{"formula": "ZrNb2C2", "case": "thin film exposing the (100) face, thickness t ≈ 10 Å (ordered-cell indices), B substitution at the outermost C sites", "xc": "HISS", "DOS near EF (about ±0.2 eV) [states/eV per atom]": 0.306}
{"formula": "Ni7Cu3", "sg": "C2/m", "xc": "DFT (LDA)", "DOS near EF (about ±0.2 eV) [states/eV per atom]": 1.332, "spin polarization around the Fermi energy [%]": -56.36, "maximum atom-resolved spin moment [Bohr magnetons]": 0.449}
{"formula": "ZrSnSe4", "sg": "P2/m", "xc": "r2SCAN+rVV10", "DOS near EF (about ±0.2 eV) [states/eV per atom]": 0.171}
{"formula": "Ca3ZnAl3Ge2 (10-10) surface", "sg": "P-62m", "case": "12.1-Å-thick slab", "xc": "optB88-vdW", "DOS near EF (about ±0.2 eV) [states/eV per atom]": 0.330}
{"formula": "Sc4RuPd3 (110) surface", "sg": "P4/mmm", "case": "11.3-Å-thick slab", "xc": "DFT (PBEsol)", "remark": "doubtful", "DOS near EF (about ±0.2 eV) [states/eV per atom]": 0.622}
{"formula": "In4GeS3 (100) surface", "sg": "I4/mmm", "case": "5.6-Å-thick slab", "xc": "BEEF-vdW", "remark": "doubtful", "DOS near EF (about ±0.2 eV) [states/eV per atom]": 0.253}
{"formula": "ZrAuGa (110) surface", "sg": "Pnma", "case": "3.4-Å-thick slab", "xc": "hybrid DFT (HSE06)", "DOS near EF (about ±0.2 eV) [states/eV per atom]": 0.472}
{"formula": "Hf2MnIn (110) surface", "sg": "P4/mmm", "case": "8.9-Å-thick slab", "xc": "DFT (LDA)", "DOS near EF (about ±0.2 eV) [states/eV per atom]": 0.880}
{"formula": "V3Mo3Si2 (10-10) surface", "sg": "R32", "case": "9.7-Å-thick slab", "xc": "DFT (PBEsol)", "DOS near EF (about ±0.2 eV) [states/eV per atom]": 0.891}
{"formula": "Ir4Ni", "sg": "R-3m", "xc": "hybrid DFT (HSE06)", "DOS near EF (about ±0.2 eV) [states/eV per atom]": 0.733}
{"formula": "PtCu6 (101) surface", "sg": "I4/mmm", "case": "8.0-Å-thick slab", "xc": "HISS", "DOS near EF (about ±0.2 eV) [states/eV per atom]": 0.262}
{"formula": "Mg3Ir2PdIn3", "sg": "P-62m", "case": "(10-10) surface, 19.9 Å film", "xc": "r2SCAN+SOC", "DOS near EF (about ±0.2 eV) [states/eV per atom]": 0.409}
{"formula": "LaFeSi2", "sg": "Cmcm", "xc": "SCAN+rVV10", "DOS near EF (about ±0.2 eV) [states/eV per atom]": 0.514}
{"formula": "Hf2ZrNi (110) surface", "sg": "P4/mmm", "case": "6.7-Å-thick slab", "xc": "DFT (r2SCAN)", "DOS near EF (about ±0.2 eV) [states/eV per atom]": 1.125}
{"formula": "Sc2IrCoGa4 (010) surface", "sg": "Amm2", "case": "4.1-Å-thick slab", "xc": "HISS", "DOS near EF (about ±0.2 eV) [states/eV per atom]": 0.571}
{"formula": "Hf3ZrPd2", "sg": "P4mm", "case": "(110) surface, 6.9 Å film", "xc": "DFT (r2SCAN)", "DOS near EF (about ±0.2 eV) [states/eV per atom]": 1.033}
{"formula": "Fe3Pd5 (110) surface", "sg": "P4/mmm", "case": "7.6-Å-thick slab", "xc": "DFT (PBEsol)", "DOS near EF (about ±0.2 eV) [states/eV per atom]": 0.908, "spin polarization around the Fermi energy [%]": -62.61, "maximum atom-resolved spin moment [Bohr magnetons]": 3.249}
{"formula": "Sc2IrPt", "sg": "P4/mmm", "xc": "hybrid DFT (HSE06)", "remark": "doubtful", "DOS near EF (about ±0.2 eV) [states/eV per atom]": 0.351}
{"formula": "D03 Ta3W (110) surface", "case": "9.2-Å-thick slab", "xc": "MGGAC", "DOS near EF (about ±0.2 eV) [states/eV per atom]": 1.008}
{"formula": "VSn (10-10) surface", "sg": "P6/mmm", "case": "12.5-Å-thick slab", "xc": "DFT (LDA)", "DOS near EF (about ±0.2 eV) [states/eV per atom]": 0.816}
{"formula": "Mg5In2Ga", "sg": "I4/mmm", "xc": "r2SCAN+SOC", "DOS near EF (about ±0.2 eV) [states/eV per atom]": 0.376}
{"formula": "WNi3", "sg": "P63/mmc", "case": "(0001) surface, 8.4 Å film", "xc": "DFT (r2SCAN)", "DOS near EF (about ±0.2 eV) [states/eV per atom]": 0.713}
{"formula": "SrMgAl4", "sg": "P6/mmm", "case": "(10-10) surface, 16.1 Å film", "xc": "DFT (PBEsol)", "DOS near EF (about ±0.2 eV) [states/eV per atom]": 0.636}
{"formula": "Pd6CuAs", "sg": "I4/mmm", "case": "(100) surface, 6.1 Å film", "xc": "DFT (r2SCAN)", "DOS near EF (about ±0.2 eV) [states/eV per atom]": 0.846}